Calculated properties

At the rev-vdW-DF2 level, the band of the O-H stretch of weakly hydrogen-bonded OH bonded to Hf and Si (one mode per cell) at the reacting site after the step O-HfI3* + H2S → O-HfI2(SH)* + HI (earlier: HfI4 binds at O-H and loses I as HI) on (101) surface of α-cristobalite SiO2 with 4.9 Q³ silanols/nm² (1.6 nm² cell) (remark: such values missed their lab check in r2SCAN+rVV10; the product may have lower forms) shows a harmonic wavenumber of 3461 cm-1.